Computed values

Task: estimate the EAM (force field) result for Co5AlCu in No. 107 (remark: doubtful: it relaxed to a cell whose proportions differ from the given one's by over 8%).
Answer: V/N 11.9 Å3/atom

Q: What does DFT (PBEsol) give for PbNbO3 in Pm-3m?
A: The bulk modulus B is 196 GPa.

Task: estimate the DFT (PBEsol) result for lanthanum stannate pyrochlore (-3% [001] uniaxial strain).
Answer: computed minimum vertical band gap 2.727 eV
When unstrained La2Sn2O7 (pyrochlore, Fd-3m) is measured, the band gap is 4.5 eV.

Task: estimate the PBEsol+DMFT result for CoAgInBi in Pmn21.
Answer: largest persistent d-electron local moment in the paramagnet 0.360 μ_B, max. instantaneous d moment 1.411 μ_B and QP mass enhancement 1.540

Task: estimate the DFT (PBEsol) result for Ba5Ga6 in No. 187 (remark: without LO-TO splitting).
Answer: highest optical phonon frequency at Γ 200 1/cm

Q: What does DFT-LDA give for Cr5W4 in No. 164?
A: The computed VBM–CBM gap is 0.00 eV.

Task: estimate the HSE06 hybrid DFT result for ScInCS in No. 10.
Answer: DOS near EF (about ±0.2 eV) 0.069 states/eV per atom

Q: What does DFT (PBEsol) give for L12 FePt3 (at 7.5 gigapascals) (remark: not the ground state)?
A: The magnetic moment per atom is 1.06 μ_B/atom.
Experiment gives FePt3 (disordered, Fm-3m) at ambient pressure a saturation moment per atom of 1 μB (disordered by plastic deformation, 24.9 at.% Fe).

Task: estimate the PET-OMat-S (machine-learned potential) result for PdAg2Cu3Sn6 in No. 156.
Answer: Hill-averaged shear modulus GH 16.76 GPa, Hill Young's modulus EH 46.39 GPa, C11 84.14 GPa, C12 65.40 GPa, C13 51.76 GPa and C33 92.52 GPa

Task: estimate the HSE06 hybrid DFT result for In3GaBP5 in No. 160 (in the In3GaBAs5 lattice).
Answer: computed minimum vertical band gap 0.409 eV

Task: estimate the HSE12 result for TaMo15 in Pm-3m (+0.5% biaxial strain in the (001) plane).
Answer: V/N 15.6 Å3/atom

Q: What does PET-OMat-S (machine-learned potential) give for FePtNi4 in No. 12 (shear strain of +1.8% between the [001] and [010] directions)?
A: The E(ε) − E(0) is 1.553 meV/atom and the shearing stress is 2.344 GPa.

Task: estimate the HSE06 hybrid DFT result for Cs2PdBi2 in No. 63.
Answer: enthalpy of formation -0.52 eV atom⁻¹

Q: What does AM05 give for KAgO2 in No. 47 ((001) in-plane biaxial strain of -2%)?
A: The V/N is 15.8 Å3/atom.

Task: estimate the r2SCAN+D4 result for delafossite LaCuO2 in No. 166 ((10-10) in-plane biaxial strain of +0.8%).
Answer: computed minimum vertical band gap 2.779 eV

Q: What does DFT (PBEsol) give for A15 Ta3Au in No. 223 (-1.2% [110] uniaxial strain)?
A: The computed VBM–CBM gap is 0.00 eV.
When unstrained Ta3Au (A15, Pm-3n) is measured, the band gap is 0 eV (a metal, no gap).